Compound & Space group & System & measured & Method & Remark & Result \\
\hline
Ru8CuAl7 & I4/mmm, tetragonal & +1.5% biaxial strain in the (001) plane, other dimensions held & - & PBEsol & - & mean density of states in a window of roughly ±0.4 eV centred on EF 0.867 states/eV per atom; strain energy Es 8.754 meV atom⁻¹; average of the two in-plane principal stresses (tension taken as positive) 6.930 GPa \\
Mo3ReS8 & P-6m2 & at 1.5 GPa & - & PBE & - & mean density of states in a window of roughly ±0.4 eV centred on EF 0.260 states/eV per atom \\
ZrMoN2 & P3m1, trigonal & +3.38% shear strain between [0001] and [1-100] & - & LAK & - & mean density of states in a window of roughly ±0.4 eV centred on EF 0.412 states/eV per atom \\
NiAg3In8 & C2, monoclinic & -1% uniaxial strain along [001] & - & PBE & doubtful & mean density of states in a window of roughly ±0.4 eV centred on EF 0.367 states/eV per atom \\
MnS2 (manganese disulphide) & Fd-3m, cubic & spins ferromagnetic & MnS2 (pyrite, Pa-3): ordered moment 5 μB (for Mn) & r2SCAN+rVV10 & - & mean density of states in a window of roughly ±0.4 eV centred on EF 0.171 states/eV per atom; degree of spin polarisation around EF 13.83 %; highest spin magnetic moment among all atomic sites 3.048 μ_B \\
Ba10InAl10Bi & Pmm2, orthorhombic & +2.4% biaxial strain in the (001) plane, other dimensions held & - & PBE & - & mean density of states in a window of roughly ±0.4 eV centred on EF 0.536 states/eV per atom \\
ordered W0.75Mo0.25Te2 & Pm, monoclinic & +0.75% uniaxial strain along [001] & - & PBE+D3(BJ) & - & mean density of states in a window of roughly ±0.4 eV centred on EF 0.308 states/eV per atom; strain energy Es 0.156 meV atom⁻¹; uniaxial normal stress (compression negative) 0.249 GPa \\
Ba4BiAs & Cmcm & - & - & PBE & - & mean density of states in a window of roughly ±0.4 eV centred on EF 0.611 states/eV per atom \\
Hf4SSe5Te2 & P3m1 & - & - & PBE & - & mean density of states in a window of roughly ±0.4 eV centred on EF 0.156 states/eV per atom \\
Cu6TeSe5 & P3m1 & +2% biaxial strain in the (0001) plane & - & PBE & doubtful: the k-mesh, or the interpolation on it, may be too coarse & mean density of states in a window of roughly ±0.4 eV centred on EF 0.386 states/eV per atom \\
WMo2ReS8 & P3m1, trigonal & +1.5% shear strain between [1-100] and [11-20] & - & PBE & - & mean density of states in a window of roughly ±0.4 eV centred on EF 0.255 states/eV per atom \\
orthorhombic dinickel germanide & - & +6.75% shear strain between [010] and [001] & - & LDA & doubtful: the average over energy may be far from the value at the Fermi level itself, and can even change the other way & mean density of states in a window of roughly ±0.4 eV centred on EF 0.480 states/eV per atom \\